DFT results

crystal	system	method	remark	thermochemical threshold energy at 0 K [eV]
gas-phase ion-pair formation e⁻ + SeMe(tBu) → SeMe⁻ + tBu⁺ + e⁻	-	B2GP-PLYP-D3(BJ)//ωB97X-D3(BJ)	not checked against measurements	7.50
gas-phase ion-pair formation e⁻ + IrCp(vtms)(CO) → Ir(vtms)(CO)⁺ (rearranged) + Cp⁻ + e⁻	vtms: vinyltrimethylsilane	r2SCAN-D4//ωB97X-D3(BJ)	not checked against measurements	8.85